Calculated properties

compound  case  theory  remark  result
clean m-HfO2(001)  surface Hf atom (bonded to 5 O, and to Cl of the adsorbate; 0.9 Å below the adsorbate-free surface's top heavy atom; Hf-O 1.97 to 2.45 Å, Hf-adsorbate Cl 2.76 Å; one of 2 alike) beside reacted Si2Cl6 (split into Cl4Si2 (on O) and 2 × Cl (on Hf)), adsorbed at a surface density of 0.95 × 10¹⁴ per cm²  HSE06 ΔSCF on r2SCAN+rVV10 geometries  its lab check passed, but had no case like this; the surface is metastable, as it has a lower form; its calibration, in a metal, may not carry over; other products may be lower; less sure for a transition metal in a compound  Hf 4f7/2 binding energy (referenced to the vacuum level of the adsorbate-free surface, calibrated to one measured line) 21.80 eV
Cl on O's site in amorphous In2O3  at an O site originally bonded to In at 2.06 Å, In at 2.13 Å, In at 2.21 Å, In at 2.44 Å  HSE  a learned potential made the glass; not checked against measurements; one site in one model  Fermi level, counted upwards from the conduction band minimum, at which the ion takes two electrons and parts into a neutral O vacancy and a distant ion (charge +1) 0.79 eV
(100) face of Si0.5Ge0.5, 2×1 reconstructed and covered with one hydrogen per dimer atom, after gaining 3.3 HCl units per square nanometer  recoil ejection of GeHSiCl3 from the surface, GeHSiCl3 kicked as a whole normal to and out of the surface, 1 Ge-Ge and 1 Ge-Si bonds to the surface, Ge lying 3.46 Å below the top atom, 1.22 nm² lateral cell, 0 K  r2SCAN molecular dynamics  not checked against measurements; a weaker kick already tears the group apart; the threshold for a recoil of one of its atoms alone could be quite different  Eth for ejection of Ge as GeHCl3Si 9.81 eV; recoil threshold in units of the frozen-atom removal energy 2.26
Ir2 cluster on Al(111)  most stable structure found, including reactions with the surface  RPBE  the same calculation in r2SCAN+rVV10 missed its lab check; it reacts with the surface, and a lower structure may well be missing  average adatom–adatom binding energy per atom of the cluster, isolated-adatom reference (positive = attractive) 0.11 eV; per-atom energy with the bulk metal as zero -1.32 eV; per-atom atomisation energy of the adsorbed cluster into gas-phase atoms, leaving the clean slab 7.85 eV